First-principles data

Task: estimate the DFT (PBEsol) result for TiWCu [P4/nmm] (+3.6% biaxial strain in the (110) plane).
Answer: mean atomic volume 15 Å^3/atom

Q: What does MS-B86bl give for YSrBaAsO6 [#216] (remark: doubtful)?
A: The reciprocal of the direction-averaged inverse hole effective mass is 1.408 m₀.

Task: estimate the hybrid DFT (HSE06) result for ordered NbW0.5Mo0.5 [#225].
Answer: mean atomic volume 17 Å^3/atom

Q: What does DFT (PBEsol) give for BiIn4 [#164] (+1.6% uniaxial strain parallel to [1-100])?
A: The mean density of states in a window of roughly ±0.2 eV centred on EF is 0.433 states/eV per atom, the strain energy per atom is 0.748 meV/atom and the uniaxial stress (+ tensile, − compressive) is 0.517 GPa.

Task: estimate the DFT (r2SCAN) result for Mg2Ag2Sr3P4 [#164].
Answer: Debye temperature derived from elastic moduli 363.1 K

Q: What does DFT (r2SCAN) give for Ni2Ge [P63/mmc] (remark: without LO-TO splitting)?
A: The ω_max(Γ) is 297 1/cm.

Task: estimate the DFT (PBEsol) result for Ni2LiIO6 [#146].
Answer: elastic stiffness c33 192.6 GPa, elastic stiffness c44 50.28 GPa, maximum spin magnetic moment on a single atom 1.328 Bohr magnetons, Poisson's ratio from the Hill-averaged bulk and shear moduli 0.309, longitudinal sound speed in the polycrystalline material 6.128 km s⁻¹ and shear sound speed (polycrystalline) 3.220 km s⁻¹

Q: What does DFT (PBEsol) give for ordered Cd0.75Zn0.25Se0.75Te0.25 [#8] (+1.5% uniaxial strain parallel to [100])?
A: The strain energy per atom is 0.942 meV/atom and the uniaxial stress (+ tensile, − compressive) is 0.724 GPa.

Q: What does HSE06+D3(BJ) give for TiZrHfS6 [#156] (-1.5% uniaxial strain parallel to [11-20])?
A: The mean atomic volume is 20 Å^3/atom.

Q: What does MS2 give for CsTlIn2Cl4 [P2/m]?
A: The theoretical smallest direct gap is 2.489 eV.

Q: What does hybrid DFT (HSE06) give for ordered Ga2Se1.5S0.5Te [#8]?
A: The theoretical bandgap is 2.6 eV.

Task: estimate the evGW@r2SCAN result for AuRb2Cs2Br3 [#65].
Answer: theoretical bandgap 6.2 eV